First-principles data

- TaPt4 (I4/m): PBEsol compression modulus 287 GPa